First-principles data

hybrid DFT (HSE06) run on •In≡P2O dangling bond with an added H, near the HfO2/InP(001) interface with In termination, 1.0 Å into the InP from interface 2, the lower cation-terminated (001) face of InP against HfO2 (remark: one site in one model; a lower structure may be missing; a form with H as a separate proton is probably lower; not checked against measurements) finished: binding energy (positive if bound) relative to interstitial H 6.1 Å into the InP (Fermi level at the VBM of InP) = -1.63 eV